Simulation summary

r²SCAN gives Ti3Ni4 (R-3) (+2.25% shear strain between [11-20] and [1-100]) a nearest-neighbor distance averaged over all atoms of 2.430 Å, a minimum first-shell distance around Ti of 2.420 Å and a longest Ti bond length in the first coordination shell of 2.916 Å.

PBEsol gives Pt$_2$Pd$_3$Ge$_2$Si$_3$ (P3m1) (fixed Pt$_2$Ni$_3$Ge$_2$Si$_3$ cell) a nearest-neighbor distance averaged over all atoms of 2.405 Å and an average Pd-site bond length (first coordination sphere) of 2.507 Å.

LDA predicts that EuPbTi$_2$O$_6$ (I$\bar{4}$2m) (fixed BaEuTi$_2$O$_6$ cell) has a nearest-neighbor distance averaged over all atoms of 2.076 Å and a ⟨d⟩ from the Pb site to its 12 NNs of 2.755 Å.

PBE predicts that M-type LuTaO$_4$ (biaxially strained by -1.5% in the (010) plane, cell otherwise fixed) has a nearest-neighbor distance averaged over all atoms of 1.957 Å, a minimum first-shell distance around Lu of 2.216 Å and a longest Lu bond length in the first coordination shell of 2.413 Å.

r²SCAN predicts that CaIn$_2$Sn (P4/mmm) (fixed CaSnPb$_2$ cell) has a nearest-neighbor distance averaged over all atoms of 3.437 Å and a ⟨d⟩ from the In site to its 12 NNs of 3.441 Å.

PBE predicts that a 2D form of TaO$_2$ has a nearest-neighbor distance averaged over all atoms of 2.088 Å, a height difference Δz between the highest and lowest atoms of 2.367 Å, a length of lattice vector a of 2.979 Å and a ⟨d⟩ from the O site to its 3 NNs of 2.088 Å.

PBEsol gives HfTiO4 (P-421m) (on the lattice of HfSnO4) a nearest-neighbor distance averaged over all atoms of 1.982 Å and a ⟨d⟩ from the Ti site to its 6 NNs of 2.035 Å.

PBE gives GeSiN$_2$O (Cc) (biaxially strained by +1.5% in the (100) plane, cell otherwise fixed) a nearest-neighbor distance averaged over all atoms of 1.712 Å, a minimum first-shell distance around O of 1.638 Å and a longest O bond length in the first coordination shell of 1.783 Å.

PBE predicts that Fe (I4/mmm) (-1.5% biaxial strain in the (001) plane, other dimensions held) has a nearest-neighbor distance averaged over all atoms of 2.394 Å, a minimum first-shell distance around Fe of 2.394 Å and a longest Fe bond length in the first coordination shell of 2.508 Å.

PBE predicts that a 2D form of AlN (under an in-plane biaxial strain of -0.8%) has a nearest-neighbor distance averaged over all atoms of 1.796 Å, a height difference Δz between the highest and lowest atoms of 0.000 Å, a minimum first-shell distance around Al of 1.796 Å and a longest Al bond length in the first coordination shell of 1.796 Å.

PBE predicts that AuLi (Pm$\bar{3}$m) (fixed AuMg cell) has a nearest-neighbor distance averaged over all atoms of 2.860 Å and a ⟨d⟩ from the Li site to its 8 NNs of 2.860 Å.

PBE predicts that sodium aluminum molybdate (P2) (in the AgAlMo₂O₈ lattice) has a nearest-neighbor distance averaged over all atoms of 1.865 Å and a ⟨d⟩ from the Na site to its 6 NNs of 2.297 Å.

LDA gives TiSiO$_4$ (Cmmm) (biaxially strained by +3% in the (001) plane, cell otherwise fixed) a nearest-neighbor distance averaged over all atoms of 1.845 Å, a minimum first-shell distance around Si of 1.808 Å and a longest Si bond length in the first coordination shell of 1.866 Å.

PBEsol gives Co$_3$Fe (C2/m) (biaxially strained by +2.4% in the (001) plane, cell otherwise fixed) a nearest-neighbor distance averaged over all atoms of 2.464 Å, a minimum first-shell distance around Co of 2.449 Å and a longest Co bond length in the first coordination shell of 2.545 Å.

PBE predicts that TiGe$_3$O$_8$ (Immm) (fixed TiSi$_3$O$_8$ cell) has a nearest-neighbor distance averaged over all atoms of 1.833 Å and a ⟨d⟩ from the Ge site to its 6 NNs of 1.838 Å.

PBE predicts that Al2MnAg (P4/mmm) (on the lattice of Al2MnCu) has a nearest-neighbor distance averaged over all atoms of 2.533 Å and a ⟨d⟩ from the Ag site to its 12 NNs of 2.768 Å.